Rb<sub>2</sub>PbSe<sub>3</sub> (space group C2/m) | r2SCAN+rVV10 | calculated band gap 1.0 eV
KNb<sub>3</sub>O<sub>8</sub> (space group Cmcm) | r²SCAN | magnetic moment 0.0 μB/atom
V<sub>2</sub>W<sub>3</sub>O<sub>14</sub> (space group P1) | r2SCAN+D4 | volume 14 Å³/atom
MgFeGe2 (space group Pbam), (110) surface | r²SCAN | work function 4.0 eV
Zr<sub>2</sub>Ni<sub>6</sub>Rh (space group C2/m) | r²SCAN (remark: the magnetic order is undecided) | largest atomic moment 0.23 μB | magnetisation 0.10 T | size of the spin polarisation at Fermi level 23 % | lead of parallel spins over the best other order 0.0 meV per magnetic atom
CsSbN<sub>2</sub> (space group Pbca) | r2SCAN+rVV10 | density 5.84 g/cm³ | energy above competing phases 442 meV/atom | cohesive energy 3.18 eV/atom
Sc<sub>2</sub>HfO<sub>5</sub> (space group P-1) | r²SCAN | static dielectric constant 20
RbNbTe<sub>2</sub> (space group P6<sub>3</sub>/mmc) | HSE | calculated band gap 1.0 eV